DFT results

We ran r2SCAN on the (010) surface of CaZn2(PO4)2 (P-1) (ending in O over Zn) and found that its surface energy is 0.53 J/m². When the (101) surface plane of tetragonal Cu2HgSiSe4 (I-42m) (top layer half a plane of Hg, then Se) is calculated with r2SCAN, the surface energy is 0.41 J/m². When the (001) surface of YNiAl3 (Pnma) (ending in Y over Al) is calculated with r2SCAN, the surface energy is 1.80 J/m². We ran r2SCAN on the (001) surface plane of monoclinic BaCoN3 (C2/m) (top layer N, then N) and found that its surface energy is 0.35 J/m². We ran r2SCAN on the (110) surface plane of orthorhombic Pr2TiO5 (Pnma) (top layer 2 O (out of 3 O), then O (out of 3 O) and Ti) and found that its surface energy is 0.94 J/m². When the (101) surface plane of chalcopyrite magnesium germanium arsenide (top layer half a plane of As, then Mg) is calculated with r2SCAN, the surface energy is 0.80 J/m². We ran r2SCAN on the (010) surface plane of monoclinic Ca2LaSbO6 (P21/c) (top layer O, then O and O) and found that its surface energy is 1.10 J/m². When the (010) surface plane of monoclinic Tl2PbGeS4 (P21/c) (top layer Tl, then S, 2 S (out of GeS2), Ge (out of GeS2), TlPb, S, S, TlPb, Tl, S, GeS2 and GeS2) is calculated with r²SCAN+rVV10, the surface energy is 0.41 J/m².